{"formula": "α-cristobalite SiO2(101) surface with 4.9 single silanol groups/nm²", "case": "reaction O-H* + BMe3 → O-BMe2* + CH4 (first ligand exchange), simulation cell of area 1.63 nm²", "xc": "transition-state theory on rev-vdW-DF2//r2SCAN+rVV10", "remark": "r2SCAN+rVV10 missed its lab check on barriers", "decadic logarithm of the rate of passage over the barrier (s⁻¹ per empty site) starting from gas at 1 Torr and 100 °C": -6.7, "decadic logarithm of the rate of passage over the barrier (s⁻¹ per empty site) starting from gas at 1 Torr and 200 °C": -5.3, "decadic logarithm of the rate of passage over the barrier (s⁻¹ per empty site) starting from gas at 1 Torr and 300 °C": -4.3, "decadic logarithm of the rate of passage over the barrier (s⁻¹ per empty site) starting from gas at 1 Torr and 400 °C": -3.6, "base-10 log of the elementary-step rate constant, in s⁻¹, from the adsorbed initial state at 100 °C": 0.4, "base-10 log of the elementary-step rate constant, in s⁻¹, from the adsorbed initial state at 200 °C": 2.7}
{"formula": "H-terminated Si(001)-(2×1) with nonrebonded SB steps", "case": "reaction GeH2(g) + H* → GeH3* (insertion in a surface bond) at a surface Si atom at a step's edge, surface supercell of 4.73 nm²", "xc": "transition-state theory on ωB97M-V//r2SCAN+rVV10", "remark": "not checked against measurements", "decadic logarithm of the rate per available site in 1/s, from the gas phase over the barrier, at 1 Torr and 400 °C": 4.4, "decadic logarithm of the rate per available site in 1/s, from the gas phase over the barrier, at 1 Torr and 600 °C": 4.0, "decadic logarithm of the rate per available site in 1/s, from the gas phase over the barrier, at 1 Torr and 800 °C": 3.7, "decadic logarithm of the rate per available site in 1/s, from the gas phase over the barrier, at 1 Torr and 1000 °C": 3.6, "log10[k(400 °C)/s⁻¹], starting from the adsorbed state": 9.8, "log10[k(600 °C)/s⁻¹], starting from the adsorbed state": 10.4}
{"formula": "Si0.5Ge0.5(100)-(2×1) slab with every dimer atom bonded to a single H", "case": "etch step (*Ge)GeF3 + HF(g) → *GeH + GeF4(g) (HF breaking the last Ge-Ge back bond; once the site has reacted with 2 HF), cell area 1.22 nm²", "xc": "transition-state theory on ωB97M-V//r2SCAN+rVV10", "remark": "r2SCAN+rVV10 missed its lab check on barriers; a lower path may exist; one random arrangement of the alloy", "log10 of the rate in s⁻¹ at which a free site reacts over the barrier with the gas at 1 Torr, 25 °C": -30.0, "log10 of the rate in s⁻¹ at which a free site reacts over the barrier with the gas at 1 Torr, 250 °C": -16.1, "log10 of the rate in s⁻¹ at which a free site reacts over the barrier with the gas at 1 Torr, 600 °C": -8.5, "log10 of the kinetic constant in s⁻¹ for the adsorbed molecule passing over the barrier at 25 °C": -26.4, "log10 of the kinetic constant in s⁻¹ for the adsorbed molecule passing over the barrier at 250 °C": -9.9, "log10 of the kinetic constant in s⁻¹ for the adsorbed molecule passing over the barrier at 600 °C": -1.1}
{"formula": "H-covered Si(001)-2×1, with one C atom just under the site", "case": "reaction PH3(g) + H* → PH2* + H2(g) (exchange with a surface group; the two bonds swap partners) at a surface Si atom, 2.36 nm² cell", "xc": "transition-state theory on r2SCAN+rVV10", "remark": "not checked against measurements", "decadic logarithm of the rate per available site in 1/s, from the gas phase over the barrier, at 1 Torr and 400 °C": -10.8, "decadic logarithm of the rate per available site in 1/s, from the gas phase over the barrier, at 1 Torr and 600 °C": -7.6, "decadic logarithm of the rate per available site in 1/s, from the gas phase over the barrier, at 1 Torr and 800 °C": -5.6, "decadic logarithm of the rate per available site in 1/s, from the gas phase over the barrier, at 1 Torr and 1000 °C": -4.1}
{"formula": "amorphous Si3N4 with 4.3 NH2 and 4.3 NH per nm²", "case": "etch step (*N)2SiF2 + HF(g) → (*N)SiF3 + *NH (HF breaking the Si-N back bond; once the site has reacted with 1 HF), at the Si that starts bonded to F at 1.59, F at 1.61, N at 1.73 and N at 1.75 Å, whose 1.73 Å bond breaks, 1.16 nm² cell", "xc": "transition-state theory on RPBE//r2SCAN+rVV10", "remark": "r2SCAN+rVV10 missed its lab check on barriers; its edge-sharing tetrahedra may be unusually reactive; one patch of a glass that a learned potential made; one site of one small amorphous model; the surface is metastable, as it has a lower form", "log base 10 of the number of barrier crossings per second per open site from the gas at 25 °C and 1 Torr": -17.4, "log base 10 of the number of barrier crossings per second per open site from the gas at 250 °C and 1 Torr": -8.9, "log base 10 of the number of barrier crossings per second per open site from the gas at 600 °C and 1 Torr": -4.3}
{"formula": "Ge(111), with one H on each top Ge atom", "case": "etch step (*Ge)3GeH + HBr(g) → (*Ge)2GeHBr + *GeH (HBr breaking the Ge-Ge back bond), 1.25 nm² cell", "xc": "transition-state theory on r2SCAN+rVV10", "remark": "this method missed its lab check on barriers", "log base 10 of the number of barrier crossings per second per open site from the gas at 25 °C and 1 Torr": -20.8, "log base 10 of the number of barrier crossings per second per open site from the gas at 250 °C and 1 Torr": -10.5, "log base 10 of the number of barrier crossings per second per open site from the gas at 600 °C and 1 Torr": -4.8, "log base 10 of the per-second reaction rate constant of the adsorbed species at 25 °C": -13.5}
{"formula": "clean Si(001)-2×1, with one As atom in the nearest like top site that isn't bonded to the site", "case": "reaction AsH3(g) → AsH2* + H* (dissociative adsorption) at the two atoms of one dimer (bare Si and bare Si), 2.36 nm² cell", "xc": "transition-state theory on RPBE//r2SCAN+rVV10", "remark": "r2SCAN+rVV10 missed its lab check on barriers; a lower path may exist", "decadic logarithm of the rate per available site in 1/s, from the gas phase over the barrier, at 1 Torr and 400 °C": 1.0, "decadic logarithm of the rate per available site in 1/s, from the gas phase over the barrier, at 1 Torr and 600 °C": 1.4, "decadic logarithm of the rate per available site in 1/s, from the gas phase over the barrier, at 1 Torr and 800 °C": 1.6, "decadic logarithm of the rate per available site in 1/s, from the gas phase over the barrier, at 1 Torr and 1000 °C": 1.9}
{"formula": "GaN(10-10), with one F on each top Ga and one H on each top N", "case": "etch step *NH + HF(g) → F (on 1 Ga) + *NH-H (HF splitting its H-F bond), 0.99 nm² cell", "xc": "transition-state theory on HSE06-D3(BJ)//r2SCAN+rVV10", "remark": "not checked against measurements", "log base 10 of the number of barrier crossings per second per open site from the gas at 25 °C and 1 Torr": -19.3, "log base 10 of the number of barrier crossings per second per open site from the gas at 250 °C and 1 Torr": -10.0, "log base 10 of the number of barrier crossings per second per open site from the gas at 600 °C and 1 Torr": -5.0, "log base 10 of the per-second reaction rate constant of the adsorbed species at 25 °C": -17.6, "log base 10 of the per-second reaction rate constant of the adsorbed species at 250 °C": -4.8, "log base 10 of the per-second reaction rate constant of the adsorbed species at 600 °C": 2.0}